monoclinic HfO₂ (#14), Taᵢ, net spin moment: 0 μB for charge +3, 1 μB for charge +2 by DD-r2SCAN (remark: the spin is unsure; a lower electronic state was found; the host also self-traps holes; such values missed their lab check) => photon energy of vertical emission on hole capture at charge +2, if radiative 2.83 eV, vertical optical transition energy for hole ionization at q = +3 4.82 eV